Calculated properties

| Compound | Symmetry | Case | Theory | Result |
|---|---|---|---|---|
| SiGeO4 | Cmmm | 1/1 superlattice | rigid-ion Morse (force field) | V/N 8.9 A^3/atom |
| HfGe | P6_3/mmc | - | DFT (r2SCAN) | mean density of states in a window of roughly ±0.4 eV centred on EF 0.290 states/eV per atom |